First-principles data

Rb2PbHfTe4 (#10); r²SCAN+rVV10; m_e*[010]: 0.19 m_0; conduction-band effective mass along the [101] axis: 1.6 m_0